Computed values

Crystal, Symmetry, Case, Theory, Result, measured
CaMgTi2O6, R3, "neutral O vacancy (4-fold site), 40-atom cell", hybrid DFT (HSE06), calculated widest gap near the Fermi level 3.347 eV; calculated gap between filled and empty levels 1.798 eV, -
LiNbO3-type ZnSnO3, R3c, "Mg substituting for Zn, 1 in 8", evGW0@r2SCAN, calculated widest gap near the Fermi level 3.509 eV; calculated gap between filled and empty levels 3.509 eV, undoped ZnSnO3 (R3c): band gap 3.4 eV
Al5CdGa5O16, Cm, "neutral O vacancy (site 1 of 12), 27-atom cell", DFT (r2SCAN), calculated widest gap near the Fermi level 2.082 eV; calculated gap between filled and empty levels 2.082 eV, -
chalcopyrite CuAlS2, I-42d, "Co substituting for Al, 1 in 8", hybrid DFT (HSE06), calculated widest gap near the Fermi level 2.240 eV; calculated gap between filled and empty levels 0.000 eV; net spin moment of the cell 2 μB; largest spin moment on one atom 2.480 μB, "undoped CuAlS2 (chalcopyrite, I-42d): band gap 3.5 eV (direct)"